{"compound": "thermal NiCp(NO)/O2/H2 ALD of Ni on Ni(111)", "system": "doses: 10 Pa for 2 s then 100 Pa for 10 s then 100 Pa for 10 s, with 5 s purges", "method": "a mean-field microkinetic model on optB88-vdW//rev-vdW-DF2 (worse than guessing on published processes)", "remark": "this model missed its lab check; the model has no sink for the precursor's carbon, so any that stays limits growth; no growth of Ni, with solid C favoured; that may be false, as this functional puts deposition too far uphill", "net Ni growth per cycle (100 °C) [atoms/nm²]": 0.00}